First-principles data

Formula, Functional, Equilibrium interface separation deq [Å]
Rh(001)/LaScO3(100), r2SCAN+rVV10, 1.59